Computed values

Within HSE12s, cubic Mg₂Sc₆O (Fm-3m) (biaxial ε_∥ = -4.5%, (110) plane) is found to have a volume of 20 Å³ per atom.
monoclinic SnGeSe₄ (C2/m) was studied in revTPSS (remark: doubtful: it includes the strain energy of another functional's geometry), where its E_form equals -0.3 eV/atom.
La4Rh4InPb (C2/m) was studied in optPBE-vdW, where its volume equals 24 Å³ per atom.
Within hybrid DFT (HSE06), rhombohedral Ba₄SbO₆ (R-3c) is found to have a N(E) within ~0.4 eV of E_F of 0.208 states/eV per atom, a G_VRH of 31.86 GPa, a VRH Young's modulus of 82.67 GPa, an elastic modulus C11 of 116.0 GPa, an elastic modulus C12 of 52.55 GPa and an elastic modulus C13 of 34.32 GPa.
tetragonal Ni₄CoAl₅ (P4/mmm) was studied in PET-OMat-S (machine-learned potential), where its bulk modulus B_0 equals 160 GPa.
tetragonal Bi₄Sn₃O₁₂ (I4/mmm) was studied in rev-vdW-DF2, where its theoretical smallest valence-to-conduction band gap at the same k-point equals 2.293 eV.
In6GaN7 (R3) (+2.4% uniaxial strain along [1-100], other dimensions held) was studied in DFT (PBEsol), where its E_strained − E_unstrained equals 5.885 meV atom⁻¹ and its uniaxial stress σ (positive in tension) equals 5.464 GPa.
Within r2SCAN+rVV10, rhombohedral YAuSTe (R-3m) is found to have a lattice parameter a of 4.493 Å, a unit-cell parameter c of 36.48 Å, a mass density of 6.962 g/cm^3 and an average distance from each atom to its closest neighbor of 2.702 Å.